Computed values

crystal & space group & case & functional & density of states N(E) averaged over approximately E$_{F}$ ± 0.4 eV [states/eV per atom] \\
\hline
SrAg$_{6}$In$_{4}$ & P3, no. 143 & - & OFR2 & 0.388 \\
MgSc$_{2}$Sn$_{2}$ & P4/mbm, no. 127 & - & LAK & 0.460 \\
Mg$_{4}$IrRh$_{3}$ & R$\bar{3}$m, no. 166 & Al atom occupying a Mg lattice site (AlMg) (next to 3 Ir and 5 Rh), site fraction 1/16 & r2SCAN & 0.632 \\
Zr$_{3}$C$_{2}$Sn MAX phase & - & Hf atom occupying a Zr lattice site (HfZr) (3-fold site), site fraction 1/18 & HISS & 0.218 \\